Q: What does r2SCAN meta-GGA give for one F atom replacing one O atom in amorphous In-Ga-Zn oxide (In:Ga:Zn atomic ratio 2:3:1) (at an O site originally bonded to Ga at 1.86 Å, Zn at 2.05 Å, In at 2.10 Å, In at 2.30 Å) (remark: a learned potential made the glass; not checked against measurements; one site in one model)?
A: The reaction energy for filling the oxygen vacancy with ½F₂ (charge state 0 → +1, Fermi level at the CBM, negative if favorable) is -4.34 eV and the reaction energy for filling the oxygen vacancy with ½F₂ (charge state +2 → +1, Fermi level at the CBM, negative if favorable) is -3.24 eV.

Q: What does HSE06 hybrid DFT give for a C interstitial defect in zinc-blende indium arsenide (remark: this charge state isn't settled)?
A: The C–As nearest-neighbour bond length for charge +1 is 1.89 angstrom.

Task: estimate the ωB97M(2)//PBE0-D3(BJ) result for the gas-phase reaction Ga(NMe2)3 + NH3 → Ga(NH2)(NMe2)2 + HNMe2 (remark: not checked against measurements).
Answer: reaction enthalpy ΔH_r at T = 298 K -0.1 kJ mol⁻¹

Q: What does r2SCAN meta-GGA give for an O atom (bonded to 2 In and 1 Ga; 3.83 Å from the defect) at interstitial H (charge -1; as a hydroxyl; nearest metals Ga at 2.4 Å, In at 2.7 Å, Ga at 2.7 Å, In at 2.9 Å and Ga at 3.2 Å) in a-InGaZnO₄ (cooling rate 3 K/ps) (remark: not checked against measurements; a learned potential made the glass; it may ionize in a larger cell; metals trap two of the electrons, and in HSE06 such forms are almost never as stable as charge +1; without the cell's charged background, about 0.2 eV higher per unit of positive charge; with the core hole its sign may differ)?
A: The initial-state oxygen 1s core-electron binding energy minus its mean value in the film without defects is -0.11 eV and the defect-induced initial-state shift in the O 1s binding energy of the same atom is 0.03 eV.

Task: estimate the r2SCAN + T-matrix and Boltzmann transport result for P on N's site in wurtzite AlN (P63mc) (neutral, 1e20 defects/cm³, averaged over directions) (remark: this method missed its lab check).
Answer: 200 K lattice thermal conductivity 304 W m⁻¹ K⁻¹, 400 K lattice thermal conductivity 140 W m⁻¹ K⁻¹ and 600 K lattice thermal conductivity 94.1 W m⁻¹ K⁻¹

Q: What does r2SCAN+rVV10//rev-vdW-DF2 give for the reaction N(CH3)2* + N2H4* → HN(CH3)2* + NH2NH* on N/Ti-terminated TiN(100) (remark: not checked against measurements)?
A: The reaction energy at infinite separation of the adsorbed species is -0.29 eV.

Q: What does B2GP-PLYP-D3(BJ)//ωB97X-D3(BJ) give for dissociative electron attachment to gas-phase As(SiH₃)₂ forming SiH₃⁻ and As(SiH₃) (remark: not checked against measurements)?
A: The thermochemical onset at 0 K is 1.41 eV.

Task: estimate the one-shot HSE06 on r2SCAN+rVV10 orbitals and geometries result for a self-supporting (112)-cut sheet of tetragonal anatase (I41/amd) TiO₂ made up of 2 layers of cations (bare) (remark: not checked against measurements; the film left that phase as it relaxed, and what it became depends on the search).
Answer: surface excess energy per unit area relative to the parent crystal, averaged over both sides 0.604 J/m²